alpha-cristobalite SiO2 (101) surface carrying 4.9 × 10¹⁴ OCH3/cm², band of the antisymmetric C-H stretch of CH3 bonded to O (16 modes per cell), 1.6 nm² per periodic cell by r2SCAN+rVV10 (remark: such values missed their lab check in r2SCAN+rVV10) -> harmonic vibrational frequency (intensity-weighted average) 3086 cm-1, anharmonic wavenumber estimated from a Morse potential 2957 cm-1, ν̃_harm with H replaced by ²H 2290 cm-1
diamond cubic silicon (Fd-3m), platinum–fluorine complex (Pt_Si–F_i), charge -1, C1 but nearly Cs symmetry, local vibrational mode: the only one found about its light atoms, mainly a stretch of Si-F by RPBE at r2SCAN's lattice (remark: further local modes may be missing) -> harmonic mode frequency ω (64-site supercell, Brillouin zone sampled at one point) 706 cm-1